1. Cd3InGaGeO8 [Cm]: MACE-MPA-0 (machine-learned potential) (remark: doubtful: the cell and its end members may not have kept one structure) E_mix (ref. Cd3In2GeO8 and Cd3Ga2GeO8, both Cm) 20.62 meV atom⁻¹